At the rev-vdW-DF2 level, the reaction Co(iPr-dad)2(g) + 3/2 SiH3Cl(g) → CoSi(s) + 2 CH3CH(CH3)NCCHNC(CH3)CH3(g) + 1/2 SiHCl3(g) + 4 H2(g) (iPr-dad: 1,4-diisopropyl-1,4-diazabutadiene) (remark: this method missed its lab check, putting depositions too far uphill) shows a ZPE-uncorrected reaction energy (electronic energies only) of 2.20 eV, a reaction free energy ΔG(T = 200 °C, p_i = 1 bar for each gas) of -1.22 eV, a reaction free energy ΔG(T = 300 °C, p_i = 1 bar for each gas) of -1.82 eV and a reaction free energy ΔG(T = 400 °C, p_i = 1 bar for each gas) of -2.41 eV.
At the r2SCAN-D4//ωB97X-D3(BJ) level, the gas-phase proton-transfer reaction Al(CH3)3 + HCOOH → Al(HCOO)(CH3)2 + CH4 shows an enthalpy change of the reaction at 298 K of -219.2 kJ mol⁻¹.